{"compound": "WRhO2S2", "space_group": "Cmmm, no. 65", "system": "(010) facet, 12.0 Å film", "method": "PBE", "vacuum work function [eV]": 5.50}
{"compound": "AlGa2In3P6", "space_group": "P1, no. 1", "system": "Hg at the In position (site 1 of 2), 1 in 9", "method": "SevenNet-l3i5 (machine-learned potential)", "substitution energy [eV]": 1.05}
{"compound": "ordered Zr0.5Ti0.5Te0.25Se1.75", "system": "atomically thin sheet", "method": "PET-OMAD-S (machine-learned potential)", "ΔE_mix vs. isostructural 2D ZrTiSe4 and 2D ZrTiTe4 [meV/atom]": -4.749}
{"compound": "ilmenite-type ZnSnO3", "space_group": "R-3", "system": "(0001) surface, 19.1 Å film", "method": "LDA", "remark": "doubtful: it includes the strain energy of another functional's geometry", "surface energy σ [J/m^2]": 0.51}
{"compound": "InGa2Sb3", "space_group": "I-4m2", "system": "neutral Ga vacancy, 30-atom cell", "method": "PBEsol", "average outward relaxation of the first-neighbor shell around the defect [angstrom]": -0.384, "largest displacement of a host atom [angstrom]": 0.453}
{"compound": "InN", "system": "(11-20) facet, 5.4 Å film", "method": "PBEsol+D3", "E_vac − E_VBM [eV]": 5.13}
{"compound": "RuSrBaO4", "space_group": "I4mm, no. 107", "system": "(100) facet, 3.9 Å film", "method": "PW91", "vacuum work function [eV]": 2.35}
{"compound": "NiCoFe", "space_group": "P2/m, no. 10", "system": "(001) facet, 18.2 Å film", "method": "vdW-DF", "vacuum work function [eV]": 4.67}
{"compound": "CdHgTeSe", "space_group": "R3m", "method": "HSE06", "theoretical energy gap [eV]": 0.15}
{"compound": "InBi2SbTe6", "system": "atomically thin sheet", "method": "PBE", "theoretical widest DOS gap near the Fermi level E_F [eV]": 0.389, "theoretical E_LUMO − E_HOMO [eV]": 0.389}
{"compound": "Co2AsI", "space_group": "P-6m2, no. 187", "system": "(11-20) facet, 5.4 Å film", "method": "r2SCAN", "CBM depth below vacuum [eV]": 4.91}
{"compound": "zincblende CdO", "system": "(110) facet, 7.2 Å film", "method": "rSCAN", "remark": "doubtful: it includes the strain energy of another functional's geometry", "surface energy σ [J/m^2]": 0.90, "experimental value": "CdO (Fm-3m): mean surface energy 0.5 J/m² (rough surface enthalpy from heat of dissolution of powder, heat of solution calorimetry)"}